Compound	Space group	Case	Functional	Remark	Result
HgEu(110) slab	#221	t<sub>film</sub> = 5.4 Å	GGA-PBEsol	-	theoretical band gap 0.00 eV
Fe2Pd6Ag	C2/m	-	PBEsol+DMFT	-	theoretical band gap 0.00 eV
tialite (TiAl<sub>2</sub>O<sub>5</sub>)	-	W replacing Ti (W<sub>Ti</sub>), 1 out of 6	DD-r²SCANH	-	theoretical widest gap near the Fermi level 3.230 eV; theoretical gap between filled and empty levels 2.665 eV; net spin moment of the cell 2 μB
Hf<sub>3</sub>Se<sub>2</sub>	#139	two-dimensional (2D) nanosheet, layer count 3	MS0	-	theoretical band gap 0.00 eV
ScSeCl	Pmmn	sheet, 3 layers	HSE06+D3	-	cleavage energy 0.19 J/m²
AuAgS4	P2/c	-	PET-OMat-S (machine-learned potential)	-	energy of formation -0.02 eV per atom
FePd2Pt2	Cm	-	GGA-PBEsol	-	density of states within about 0.4 eV of the Fermi level 1.150 states/eV per atom; spin polarisation near the Fermi level -18.51 %; shear modulus (Hill average) 77.60 GPa; Young's modulus (Hill average) 208.9 GPa; highest zone-centre vibration of the computed cell 204.7 cm⁻¹; largest spin moment on one atom 3.200 μB
NiCaSiGe<sub>2</sub>	#107	-	GGA-PBEsol	-	energy of formation -0.51 eV per atom
W<sub>2</sub>NbC<sub>3</sub>	#187	S replacing C (S<sub>C</sub>) (next to 6 W), 1 out of 12	r²SCAN	-	substitution energy -0.02 eV
HgCdMgTe<sub>3</sub>(010) slab	#8	t<sub>film</sub> = 4.6 Å	MACE-MPA-0 (machine-learned potential)	-	surface energy 0.15 J/m²
Zn<sub>3</sub>Cu<sub>3</sub>Au<sub>2</sub>	#47	neutral antisite Zn on the Au sublattice (Zn<sub>Au</sub>), simulation box of 32 atoms	GGA-PBEsol	-	density of states within about 0.4 eV of the Fermi level 0.274 states/eV per atom
Cr<sub>2</sub>PbK<sub>2</sub>O<sub>8</sub>	#166	neutral vacancy on the Cr sublattice (V<sub>Cr</sub>), simulation box of 26 atoms	HSE06	-	theoretical widest gap near the Fermi level 3.015 eV; theoretical gap between filled and empty levels 3.015 eV
Bi<sub>3</sub>Rh<sub>6</sub>Te<sub>8</sub>Se	#1	intermediate defect pair	r²SCAN	-	lattice constant a 9.597 Å; lattice constant b 9.662 Å; lattice constant c 9.668 Å; shortest distance between the two Se atoms 5.022 Å
BiSnIn	#156	neutral antisite Sn on the Bi sublattice (Sn<sub>Bi</sub>), 27-atom supercell, referenced to the pure elements	optB86b-vdW	doubtful: it includes the strain energy of another functional's geometry	defect formation energy -0.15 eV
AlInAg<sub>2</sub>Pd<sub>2</sub>Zr<sub>2</sub>	#115	-	r²SCAN+SOC	-	density of states within about 0.4 eV of the Fermi level 0.400 states/eV per atom
Sn<sub>2</sub>Ti<sub>2</sub>Sc<sub>2</sub>O(100) slab	#139	t<sub>film</sub> = 6.2 Å	r²SCAN	-	mean distance to the nearest neighbour 2.372 Å; distance between the film's outermost nuclei 4.436 Å; shortest distance between two atoms 2.010 Å